Computed values

optB88-vdW//rev-vdW-DF2 gives CH₃CH(CH₃)OH adsorbed on Ru(0001) precovered with 1.3 hfac per nm² (1.59 nm² cell, hfac: hexafluoroacetylacetonate) (remark: the same calculation in rev-vdW-DF2 missed its lab check on clean surfaces) an E_ad (negative = bound) of -1.57 eV.
rev-vdW-DF2 predicts that Al(CH₃)₃ adsorbed on (111)-oriented, Al/Sc-terminated Al₃Sc after prior adsorption of 8.6 CH₃ per nm² (lateral cell area: 1.16 nm²) (remark: this method missed its lab check on clean surfaces) has an E_ad (negative = bound) of -0.61 eV.
rev-vdW-DF2//r²SCAN+rVV10 predicts that acetic acid adsorbed on amorphous Ta2O5 with 4.7 OH per nm² (molecular adsorption, coverage 0.79 nm⁻²) (remark: not checked against measurements; one small patch, and a learned potential made the glass; the surface is metastable, as it has a lower form; at best metastable, as a reacted form is lower in r2SCAN+rVV10) has an energy of adsorption, negative when adsorption is favorable of -1.12 eV.
rev-vdW-DF2 gives CH₃NCH₂ on the Co/Si-terminated CoSi(100) surface at an initial Si adatom coverage of 12.8 nm⁻² (lateral cell area: 1.17 nm²) (remark: this method missed its lab check on clean surfaces) an E_ad (negative = bound) of -1.83 eV and a ΔΔE_ads vs. clean surface (positive = weaker binding) of 0.06 eV.
RPBE-D3//r²SCAN+rVV10 predicts that ZrCp(NMe2)3 adsorbed on bare wurtzite ZnO(10-10) (coverage 0.54 per nm², intact) (remark: not checked against measurements; partly dissociated, with a bond stretched by over 18%) has an energy of adsorption, negative when adsorption is favorable of -3.03 eV.
ωB97M-V//r²SCAN+rVV10 gives SiH2(NHtBu)2 adsorbed on bare Si0.5Ge0.5(100), with buckled dimers (p(2×2)) (coverage 0.41 per nm², intact) (remark: the same calculation in r2SCAN+rVV10 missed its lab check; one random arrangement of the alloy; at best metastable, as a reacted form is lower in r2SCAN+rVV10) an energy of adsorption, negative when adsorption is favorable of -1.82 eV.
RPBE-D3//r²SCAN+rVV10 gives PH₃ on the bare 4H-SiC(11-20) surface (molecular adsorption, coverage 0.93 nm⁻²) (remark: the same calculation in r2SCAN+rVV10 missed its lab check; at best metastable, as a reacted form is lower in r2SCAN+rVV10) an energy of adsorption, negative when adsorption is favorable of -1.29 eV.
RPBE-D3//r²SCAN+rVV10 predicts that H₂/Si(111):Cl, with each top-layer Si bonded to a single Cl (molecular adsorption, coverage 0.87 nm⁻²) (remark: not checked against measurements) has an energy of adsorption, negative when adsorption is favorable of -0.05 eV.
r²SCAN+rVV10//rev-vdW-DF2 gives AlH2(dmap) adsorbed on Al/Cu-terminated η2-CuAl(001) (axes b < c < a) (dmap: 1-dimethylamino-2-propoxide) (remark: the same calculation in rev-vdW-DF2 missed its lab check) an E_ad (negative = bound) of -3.02 eV and a formation energy referenced to solid Al and gas-phase CH₄, H₂O, NH₃ and H₂ of 1.27 eV.
ωB97M-V//r²SCAN+rVV10 predicts that InMe3 adsorbed on GaN(10-10), with one F on each top Ga and one H on each top N (molecular adsorption, coverage 1.01 nm⁻²) (remark: not checked against measurements; at best metastable, as a reacted form is lower in r2SCAN+rVV10) has an energy of adsorption, negative when adsorption is favorable of -0.93 eV.
rev-vdW-DF2//r²SCAN+rVV10 predicts that AsH₃ on clean AlN(10-10) (molecular adsorption, coverage 1.08 nm⁻²) (remark: not checked against measurements; at best metastable, as a reacted form is lower in r2SCAN+rVV10) has an energy of adsorption, negative when adsorption is favorable of -0.84 eV.
r²SCAN+rVV10 predicts that CCTBA adsorbed on bare Pd(111) (molecular adsorption, coverage 0.61 nm⁻²) (remark: this method missed its lab check; partly dissociated, with a bond stretched by over 18%) has an energy of adsorption, negative when adsorption is favorable of -5.50 eV.
r²SCAN+rVV10//rev-vdW-DF2 gives AlI₃ adsorbed on (110)-oriented, Al/Co-terminated CoAl after prior adsorption of 6.6 CO per nm² (lateral cell area: 0.91 nm²) (remark: the same calculation in rev-vdW-DF2 missed its lab check on clean surfaces; the slab's lower magnetic state isn't used) an E_ad (negative = bound) of -1.69 eV.
RPBE-D3//r²SCAN+rVV10 predicts that SiMe4 adsorbed on hydroxylated monoclinic HfO2(001), with 7.6 bridging OH per nm² (coverage 0.95 per nm², intact) (remark: not checked against measurements) has an energy of adsorption, negative when adsorption is favorable of -0.57 eV.
r²SCAN+rVV10//rev-vdW-DF2 predicts that SiFI₃ adsorbed on the (131) surface of C54-phase TiSi₂ with mixed Si/Ti termination (lattice parameters a < b < c) (remark: the same calculation in rev-vdW-DF2 missed its lab check; an adsorbate has partly split; close to its periodic image, so may depend on the cell's size; some starts fell apart, so it may be short-lived) has an E_ad (negative = bound) of -2.59 eV and a formation energy relative to HF(g), SiH₄(g), HI(g) and H₂(g) of -5.92 eV.
HSE06-D3//r²SCAN+rVV10 gives WF6 adsorbed on amorphous Si3N4 with 4.3 F and 4.3 NH per nm² (coverage 0.86 per nm², intact) (remark: not checked against measurements; one small patch, and a learned potential made the glass; the surface is metastable, as it has a lower form; at best metastable, as a reacted form is lower in r2SCAN+rVV10) an energy of adsorption, negative when adsorption is favorable of -0.48 eV.
HSE06-D3//r²SCAN+rVV10 predicts that MoO₂Cl₂ on clean NiO(100) (molecular adsorption, coverage 0.73 nm⁻²) (remark: not checked against measurements; no Hubbard U) has an energy of adsorption, negative when adsorption is favorable of -1.89 eV.
optB88-vdW//rev-vdW-DF2 predicts that atomic I adsorbed on Al-terminated θ-CuAl2(001) precovered with 6.8 CH3 per nm² (lateral cell area: 1.46 nm²) (remark: the same calculation in rev-vdW-DF2 missed its lab check on clean surfaces; the surface itself rearranges; the layer rearranges into a higher form than its reference, and a lower one may exist) has an E_ad (negative = bound) of -2.35 eV and a ΔΔE_ads vs. clean surface (positive = weaker binding) of 0.47 eV.
optB88-vdW//rev-vdW-DF2 gives SiCl₃F adsorbed on the Co/Si termination of CoSi₂(110) (remark: the same calculation in rev-vdW-DF2 missed its lab check) an E_ad (negative = bound) of -0.51 eV and a formation energy relative to HF(g), SiH₄(g), HCl(g) and H₂(g) of -4.28 eV.
optB88-vdW//rev-vdW-DF2 predicts that SiH₃N(CH₃)₂ on Si-terminated Mo₃Si(110) with 16.3 O atoms per nm² preadsorbed (lateral cell area: 1.35 nm²) (remark: the same calculation in rev-vdW-DF2 missed its lab check on clean surfaces; the surface itself rearranges; the layer rearranges into a lower form than its reference; it may split as it lands; the search may have missed a lower arrangement of the layer; may include a further rebuilding of the surface) has an E_ad (negative = bound) of -2.50 eV.
optB88-vdW//rev-vdW-DF2 predicts that Ni(CO)₄ on Ni/Si-terminated NiSi(111) at an initial Ni adatom coverage of 7.8 × 10¹⁴ cm⁻² (lateral cell area: 1.16 nm²) (remark: the same calculation in rev-vdW-DF2 missed its lab check on clean surfaces; an adsorbed state may be short-lived; it may split as it lands) has an E_ad (negative = bound) of -2.58 eV.
HSE06-D3//r²SCAN+rVV10 gives O2 adsorbed on α-cristobalite SiO2(101) with 4.9 OCH3 per nm² (coverage 0.61 per nm², intact) (remark: not checked against measurements; at best metastable, as a reacted form is lower in r2SCAN+rVV10) an energy of adsorption, negative when adsorption is favorable of -0.06 eV.
rev-vdW-DF2 gives HCN on Ir(111) with 3.9 preadsorbed N atoms per nm² (lateral cell area: 1.03 nm²) (remark: this method missed its lab check on clean surfaces) an E_ad (negative = bound) of -1.06 eV and a ΔΔE_ads vs. clean surface (positive = weaker binding) of 0.36 eV.
rev-vdW-DF2//r²SCAN+rVV10 predicts that EtOH adsorbed on hydroxylated monoclinic ZrO2(-111), with 2.3 terminal OH, 2.3 bridging OH and 2.3 H2O per nm² (coverage 0.75 per nm², intact) (remark: not checked against measurements) has an energy of adsorption, negative when adsorption is favorable of -1.05 eV.